DFT results

Calculations on an O atom (in HIOSb; bonded to H and Sb; accepting an H bond from O, donating an H bond to O) of the adsorbed product of the step O-SbI2* + H2O → O-SbI(OH)* + HI (earlier: SbI3 binds at O-H and loses I as HI) on α-cristobalite SiO2(101) slab with single (Q3) silanols at a coverage of 4.9 nm⁻² (surface concentration Γ = 0.61 nm⁻²) with r2SCAN ΔSCF on r2SCAN+rVV10 geometries (remark: not checked against measurements; the product may have lower forms) yield an initial-state contribution to the O 1s core-level shift relative to O bonded to 2 H in gas-phase H2O of 0.81 eV. Calculations on an O atom (in C5CrO5; bonded to C; O-C 1.14 Å; one of 2 alike) of the adsorbed product of the step Cr(CO)6 → Cr(CO)5* + CO on HfO2(-111) (monoclinic, hydroxylated, 2.3 terminal OH nm⁻² + 2.3 bridging OH nm⁻²) (surface concentration Γ = 0.76 nm⁻²) with r2SCAN ΔSCF on r2SCAN+rVV10 geometries (remark: its lab check passed, but had no case like this; the product may have lower forms) yield an O 1s initial-state shift vs. the substrate line of 2.83 eV.